Computed values

| crystal | case | method | remark | standard Gibbs energy difference (products − reactants) at 25 °C [kJ mol⁻¹] |
|---|---|---|---|---|
| aqueous conversion of [Co(C6H5O2)(H2O)4]⁺ (octahedral, quartet, ligand bound by 1 phenolic O and 1 phenolic OH, protonated at coordinated phenolic O) to [Co(C6H5O2)(H2O)5]⁺ (octahedral, quartet, ligand bound by 1 phenolic O, protonated at phenolic O) | balanced by liquid water; ligand, in any protonation state: catecholate | ωB97M-V/SMD//B3LYP-D4 with 12 explicit outer waters and a learned potential's vibrations | not checked against measurements; unsure by about 10 kJ/mol | 23.0 |